First-principles data

With r2SCAN, we obtain for LiReO4 [#82] a formation energy per atom of -1.9 eV per atom. In experiments on LiReO4 (phase not stated), the formation enthalpy is -1060.4 kJ/mol (298.15 K).
With PBEsol, we obtain for Cu2HgSiSTe2Se [#8] a formation energy per atom of -0.2 eV per atom.